Calculated properties

rutile SnO<sub>2</sub>, (001) plane strained biaxially by -0.8% | DFT (r2SCAN) | hole effective mass (harmonic mean over directions): 1.394 m_e | strain energy E<sub>s</sub>: 1.788 meV per atom | average in-plane stress (tensile positive): -2.711 GPa
InI in Cmcm, no. 63, at p = 4 GPa | DFT (LDA) (remark: doubtful: the gap is so narrow that the bands may be inverted) | hole effective mass (harmonic mean over directions): 0.081 m_e
AlBN<sub>2</sub> in P-4m2, no. 115, (110) plane strained biaxially by +1% | DFT (r2SCAN) | hole effective mass (harmonic mean over directions): 0.696 m_e | strain energy E<sub>s</sub>: 2.324 meV per atom | average in-plane stress (tensile positive): 4.717 GPa
wurtzite BeSe | LDA (VWN) | hole effective mass (harmonic mean over directions): 0.436 m_e